| crystal | case | functional | remark | heat of formation [eV/atom] |
|---|---|---|---|---|
| WSeTe | two-dimensional structure | DFT-LDA | doubtful: it includes the strain energy of another functional's geometry | -0.19 |